According to r2SCAN (on a learned potential's structures, which DFT didn't relax again where its forces were small, with any size correction from that potential's own relaxations), orthorhombic Ca2O7SbTa [Imma, #74] (ion: O, by: vacancy, directions: 1) has a migration barrier for O by vacancies along the easiest path of 3.39 eV.
At the r2SCAN (on a learned potential's structures, which DFT didn't relax again where its forces were small, with any size correction from that potential's own relaxations) level, tetragonal ClO3Sn2Y [P4/nmm, #129] (ion: O, by: vacancy, directions: 1) shows a migration barrier for O by vacancies along the easiest path of 0.28 eV.